Simulation summary

1. orthorhombic ScAu3 intermetallic in No. 59: r2SCAN K0 135 GPa
2. LaNb3O9 in C2/m: r2SCAN+rVV10 volume 14.1 Å^3/atom
3. tetragonal ThRu2Ge2 (thorium ruthenium germanide) in No. 139: r2SCAN, from the optical spectrum Drude plasma energy ħω_p 4.34 eV
4. tetragonal Zr2Ga intermetallic in No. 140: r2SCAN shear elastic modulus 60 GPa, elastic modulus (E) 152 GPa
5. rhombohedral Pd6Te (palladium telluride) in No. 166: r2SCAN plasma frequency anisotropy ωp,mid/ωp,max along the principal axes 1, flat-surface absorptance averaged over the solar spectrum 35 %, light transmittance τv of a layer of thickness 10 nm under daylight illumination 27 %, plasmonic figure of merit −ε′/ε″ at 633 nm 0.44, R(633 nm) 63 %, reflectance contrast between polarisations at 633 nm 2 points
6. monoclinic Ca2VN3 (calcium vanadium nitride) in No. 15, carriers: holes: HSE06 without spin-orbit coupling, at 300 K HSE06 hole DOS effective mass without spin-orbit coupling 2.39 m0
7. monoclinic RuAsTe in No. 14, temperature: 300, mass of: Te, mass: 74.9: Boltzmann equation in r2SCAN, with Te's mass set to 74.9 relative coherence contribution to the lattice thermal conductivity at 300 K (BTE, r2SCAN, one element's mass changed) 0.40 %, relative weight of four-phonon processes in the scattering of heat-conducting phonons at 300 K after changing the mass of one atomic species (r2SCAN Boltzmann transport) 3.7 %, Λ50 at 300 K (phonon BTE, r2SCAN, mass of one element changed) 85.9 nm, lattice thermal conductivity along the a axis at 300 K from the Boltzmann transport equation in r2SCAN with the atomic mass of one element changed 25.15 W/m-K, r2SCAN lattice thermal conductivity κ_lat in the b direction at 300 K from the Boltzmann transport equation with one element's mass altered 27.16 W/m-K, κph ∥ c (300 K, phonon BTE, DFT-r2SCAN, modified mass for one element) 29.43 W/m-K
8. rhombohedral Ba3Mo2O9 (barium molybdenum oxide) in No. 167: DD-r2SCANH with spin-orbit coupling DD-r2SCANH minimum direct gap minus fundamental gap 0.05 eV